DFT results

compound, space group, case, functional, result
Ba2H3Br, P-3m1, on the lattice of Ba2H3I, HSE06 hybrid DFT, computed band gap 3.1 eV
ZnAgIn, P4/nmm, -, HSE06 hybrid DFT, density of states within about 0.2 eV of the Fermi level 0.200 states/eV per atom
half-Heusler HfIrAs, -, -, PET-OMAD-S (machine-learned potential), highest zone-centre vibration of the computed cell 205.9 cm⁻¹
AlGe, Cm, -, optB86b-vdW, formation energy 0.1 eV/atom